Simulation summary

NO adsorbate on the Mo(110) slab with a pre-existing adlayer of 2.3 Cp rings/nm², 1.75 nm² cell
functional: optB88-vdW//rev-vdW-DF2
remark: the same calculation in rev-vdW-DF2 missed its lab check on clean surfaces
adsorption energy (negative values indicate binding): -3.95 eV

CH₃OH on Ru(0001) with 2.9 preadsorbed CH₂CHCH₂ per nm², 1.02 nm² cell
functional: RPBE//rev-vdW-DF2
remark: the same calculation in rev-vdW-DF2 missed its lab check on clean surfaces
adsorption energy (negative values indicate binding): 0.01 eV

Ir(EtCp)(chd) adsorbed on Ir(111) precovered with 5.6 NH per nm², 1.61 nm² cell, chd: 1,3-cyclohexadiene
functional: rev-vdW-DF2
remark: this method missed its lab check on clean surfaces; the layer rearranges into a lower form than its reference; the search may have missed a lower arrangement of the layer
adsorption energy (negative values indicate binding): -0.79 eV

CH₄ adsorbed on a bare amorphous HfO₂ slab, coverage 0.84 per nm², intact
functional: RPBE-D3//r²SCAN+rVV10
remark: not checked against measurements; one small patch, and a learned potential made the glass
E_ads (negative for stable adsorption): -0.27 eV